Simulation summary

| crystal | symmetry | system | theory | result |
|---|---|---|---|---|
| SnMnY2O6 | R3 | T/K = 600 | r²SCAN+U | lattice thermal conductivity 3.7 W/(m K); lattice thermal conductivity κl in the absence of isotopic disorder 3.7 W/(m K); lattice thermal conductivity at a grain size of 100 nm 2.8 W/(m K); phonon thermal diffusivity Dph 1.2 mm²/s; heat capacity at constant volume (Cv) 2.97 MJ/(m³ K); heat-capacity-weighted mean anharmonic linewidth relative to frequency (%) 4.3 |
| Sr5BaO6 | C2/m | T/K = 300 | r2SCAN | ω at 50% κph accumulation (100 nm grains) 70 cm^-1; ω at 90% κph accumulation (100 nm grains) 191 cm^-1 |
| Dy2CuS2O14Te2 | P-1 | - | r2SCAN | formation energy -2.00 eV/atom |
| InSbSe | Cm | T/K = 300 | r²SCAN+rVV10 | lattice thermal conductivity 3.0 W/(m K); lattice thermal conductivity κl in the absence of isotopic disorder 3.0 W/(m K); lattice thermal conductivity at a grain size of 100 nm 1.9 W/(m K); phonon thermal diffusivity Dph 2.2 mm²/s; heat capacity at constant volume (Cv) 1.36 MJ/(m³ K); heat-capacity-weighted mean anharmonic linewidth relative to frequency (%) 1.1 |
| Ni2VO3(PO4) | Cm | at 300 K | r²SCAN+U | third-order force as a percentage of the second-order force for classical thermal displacements 14; 4ph percentage of the scattering rate of heat-carrying modes 10; Wigner coherence term as a percentage of total κL 10 |
| Ga2Mg2S5 | P-3m1 | electron carriers | r²SCAN + spin-orbit coupling | Seebeck coefficient α for a doping density of 1e+18/cm³ at 600 K -419 μV/K; Seebeck coefficient α for a doping density of 1e+19/cm³ at 600 K -229 μV/K; Seebeck coefficient α for a doping density of 1e+20/cm³ at 600 K -96 μV/K |
| AuBa2As | Fm-3m | p-type carriers | HSE06 + spin-orbit coupling | Seebeck coefficient α for a doping density of 1e+18/cm³ at 600 K 645 μV/K; Seebeck coefficient α for a doping density of 1e+19/cm³ at 600 K 450 μV/K; Seebeck coefficient α for a doping density of 1e+20/cm³ at 600 K 261 μV/K; Seebeck coefficient α for a doping density of 1e+21/cm³ at 600 K 117 μV/K |
| Al2V5C3 | R-3m | - | r2SCAN | per-axis rms displacement of V atoms from equilibrium at 0 K 0.035 Å; per-axis rms displacement of Al atoms from equilibrium at 0 K 0.050 Å; per-axis rms displacement of C atoms from equilibrium at 0 K 0.049 Å |